Calculated properties

We ran DFT-r2SCAN on the triclinic Ba2La2MgTi3O12(0 0 1) surface (P1, #1) and found that its surface energy is 1.2 J/m². When chalcopyrite CuAlSe2 (I-42d) (temperature: 300, mass of: Se, mass: 127.6) is calculated with Boltzmann equation in r2SCAN, with Se's mass set to 127.6, the mean lattice thermal conductivity at 300 K by the Boltzmann equation in r2SCAN, with one element's mass changed is 7.36 W/(m K), the lattice thermal conductivity in its best direction at 300 K by the Boltzmann equation in r2SCAN, with one element's mass changed is 7.61 W/(m K), the lattice thermal conductivity in its worst direction at 300 K by the Boltzmann equation in r2SCAN, with one element's mass changed is 7.23 W/(m K), the ratio of the best direction's lattice thermal conductivity to the worst's at 300 K by the Boltzmann equation in r2SCAN, with one element's mass changed is 1.05, the mean lattice thermal conductivity with one isotope of each element at 300 K by the Boltzmann equation in r2SCAN, with one element's mass changed is 7.48 W/(m K) and the mean width of the phonons, as a share of their frequency, at 300 K by the Boltzmann equation in r2SCAN, with one element's mass changed is 1.34 %. We ran TASK on tetragonal Ca4ZnO5 (I4, #79) and found that its calculated excess of the least direct gap over the band gap in TASK is 0.10 eV. When the orthorhombic Mn3Pd7(0 1 0) surface (Cmmm, #65) is calculated with r2SCAN+rVV10, the work function is 4.6 eV. When Th2TlH4 (I4/mcm) is calculated with r2SCAN+rVV10, the highest vibration at Γ, without the longitudinal shift is 1294 cm⁻¹ and the strongest Raman line between 120 and 400 cm⁻¹ is 126 cm⁻¹. When triclinic Mg4TiN4 (P-1, #2) is calculated with r2SCAN's bands fitted to HSE06's (with spin-orbit coupling), the band gap of the bands used, in HSE06 with spin-orbit coupling is 2.78 eV. We ran DFT-r2SCAN on rhombohedral Ti5Al2C3 (R-3m, #166) and found that its energy of formation is -0.8 eV per atom. When trigonal BaBAsO5 (P3121, #152) is calculated with DFT-HSE06, the calculated band gap is 5.9 eV. When orthorhombic Ba3PtSb2 (Pnma, #62) (element: Sb) is calculated with PBEsol, harmonic, the root-mean-square displacement of Sb along one axis at 298 K by PBEsol is 0.114 Å. We ran r2SCAN+rVV10 on the (10-3) surface of Y3ScS6 (P21/m) and found that its ionization potential is 5.9 eV. When monoclinic GeAs is calculated with r2SCAN with spin-orbit coupling, the inversion energy by r2SCAN (negative if inverted) is 0.67 eV. We ran Boltzmann equation in PET-MAD, on a structure that the potential relaxed and DFT didn't on rhombohedral Ba3Lu4O9 (R3, #146) (temperature: 300) and found that its mean lattice thermal conductivity at 300 K by the Boltzmann equation in a learned potential is 1.69 W/(m K), its mean lattice thermal conductivity with one isotope of each element at 300 K by the Boltzmann equation in a learned potential is 1.69 W/(m K), its mean width of the phonons, as a share of their frequency, at 300 K by the Boltzmann equation in a learned potential is 5.65 %, its share of the lattice thermal conductivity that is tunnelling between modes at 300 K by the Boltzmann equation in a learned potential is 29.35 %, its share of the heat-carrying phonons' scattering that is by four-phonon collisions at 300 K by the Boltzmann equation in a learned potential is 7.4 % and its free path beyond which half of the heat is carried at 300 K by the Boltzmann equation in a learned potential is 12.1 nm. When SnS2 (P42/nmc) is calculated with r2SCAN+rVV10, the volume is 26 Å³ per atom. When tetragonal LiPd6Te (I4/mmm, #139) is calculated with phonons alone in PBEsol, at 300 K, the mean free path of electrons at 300 K is 12.5 nm. When tetragonal PuIn (P4/mmm, #123) is calculated with DFT-r2SCAN, the width of the hyperbolic range of photon energy is 0.00 eV, the chroma C* is 2, the lightness L* is 81, the redness a* is 0.00, the yellowness b* is 2 and the least plasma energy over polarisations is 1.67 eV. We ran r2SCAN with the coupling to phonons on hexagonal Sc2AsSe (P63/mmc, #194) and found that its Sommerfeld coefficient γ in r2SCAN is 6.53 mJ/(mol K²).